crystal, symmetry, theory, root-mean-square displacement of Ag along one axis at 298 K by r2SCAN with dispersion forces [Å]
Ag4CuI5, P-1, "r2SCAN+rVV10, harmonic", 0.213